First-principles data

CCSD(T) with measured sublimation enthalpies run on reaction 2 MoOF4(g) + B2H6(g) → Mo(s) + MoO2F2(g) + 2 BF3(g) + 3 H2(g) finished: reaction enthalpy at 298 K = -6.92 eV
B3LYP-D4/C-PCM run on cleavage of the Si–N bond of SiF2-NH in cyclic SiF2NH(SiH2NH)2, a cluster model for silicon nitride, by aqueous HF2⁻, 3 further explicit waters, etchant at 1 mol/L, associative path (remark: this method missed its lab check; ωB97M-V's Si-N barriers are far below those from measured etch rates) finished: Gibbs energy rise at 25 °C (between the two points that set ωB97M-V's barrier) = 76.9 kJ/mol
LDA run on perovskite SrTiO3 with 1 Ga substituting for Ti and 1 H interstitial per 8 formula units, lowest arrangement found, stress-free, space group Pm, pseudocubic axes a ≤ b ≤ c (remark: the same calculation in PBEsol on the r2SCAN+rVV10 structure missed its lab check) finished: optical permittivity along a = 5.84, optical permittivity along b = 5.74, optical permittivity along c = 5.95
r²SCAN+rVV10//rev-vdW-DF2 run on reaction Ru(EtCp)* + H* → Ru* + EtCpH* on Ru(0001), EtCpH: 1-ethylcyclopentadiene (remark: this method puts whole depositions too far uphill) finished: reaction energy (each species adsorbed separately) = 0.76 eV